First-principles data

Within MVS, neutral Vac(S) (site 6 of 8) in V2WTaS8 (P3m1) (periodic cell with 36 atoms) is found to have a density of electronic states g(E) within roughly 0.4 eV on either side of the Fermi level of 0.365 states/eV per atom, a spin polarisation near the Fermi level of -9.22 %, a net spin magnetization integrated over the cell of 5.653 μB and a largest atomic spin magnetic moment of 0.940 μB.
Within HISS, a neutral Ga-on-S antisite in BaCu2GaS4 (I-42m) (32-atom cell) is found to have a density of electronic states g(E) within roughly 0.4 eV on either side of the Fermi level of 0.220 states/eV per atom.
Within r2SCAN meta-GGA, Ag2Ca4Sr (P2_1/m) is found to have a density of electronic states g(E) within roughly 0.4 eV on either side of the Fermi level of 0.800 states/eV per atom.
FeLa3C3 (Cmcm) was studied in HSE06 hybrid DFT, where its density of electronic states g(E) within roughly 0.4 eV on either side of the Fermi level equals 0.322 states/eV per atom, its spin polarisation near the Fermi level equals 9.09 % and its largest atomic spin magnetic moment equals 1.754 μB.
Within rev-vdW-DF2, Sb substituting for Sn (4-fold site) in Pt2AgSn4 (R-3m) (1 in 16) is found to have a density of electronic states g(E) within roughly 0.4 eV on either side of the Fermi level of 0.363 states/eV per atom.
Within r2SCAN+D3(BJ), Sb(Te) (site 1 of 3) in Pt2TiSe3Te3 (P3m1) (site fraction 1/12) (remark: doubtful) is found to have a density of electronic states g(E) within roughly 0.4 eV on either side of the Fermi level of 0.359 states/eV per atom.
La(Ca) (next to 4 Au and 3 Pt) in AuPtCa2 (Amm2) (site fraction 1/12) was studied in GGA-PBEsol, where its density of electronic states g(E) within roughly 0.4 eV on either side of the Fermi level equals 0.410 states/eV per atom.
Ni8Ti15La (Imm2) was studied in HISS, where its density of electronic states g(E) within roughly 0.4 eV on either side of the Fermi level equals 0.627 states/eV per atom.